Computed values

| Crystal | Symmetry | Functional | a-axis length [Å] | Lattice parameter c [Å] |
|---|---|---|---|---|
| tetragonal Ti4Hf3C3N4 | I4mm | DFT-r2SCAN | 3.140 | 30.78 |